gold tin antimonide (AuSnSb) in F-43m, #216
functional: AM05+SOC
theoretical E_gap: 0.00 eV

tantalum boride (Ta3B2) in P4/mbm, #127
functional: PBEsol
formation energy: -0.72 eV/atom

monoclinic AlNbO4 in C2/m, #12, +0.75% [010] uniaxial strain
functional: WC
average electron effective mass: 1.24 m_0

Zn4S3Te in Pm, #6
functional: PBEsol
aggregate shear-wave velocity VS: 2.521 km/s
ΘD (elastic): 303.1 K